Calculated properties

compound, symmetry, case, theory, remark, axial hyperfine parameter b of ⁹¹Zr (defined by A∥ = a + 2b) [MHz]
HfZrO4, Pc, "aluminum–aluminum defect pair (AlZr–AlZr), polar orthorhombic phase, Hf and Zr in alternate (001) planes, charge -1, spin 1/2, about C1 symmetry, nucleus: Zr with 7 O at 2.04 to 2.32 Å, 3.55 Å from the atom with the most spin", DD-PBE0 on HSE06 geometries, this charge is never the stable one; the isotropic part lacks core polarization, -0.53
monoclinic ZrO2, P21/c, "nitrogen–silicon defect pair (NO–SiZr), charge +2, spin 1/2, on the O site with 3 Zr at a mean 2.09 Å, about C1 symmetry, nucleus: Zr with 6 O at 2.05 to 2.28 Å and 1 N at 2.24 Å, 2.24 Å from the atom with the most spin", r2SCAN on HSE06 geometries, the isotropic part lacks core polarization; in a test radical the isotropic part was over 25% off the all-electron value, 0.68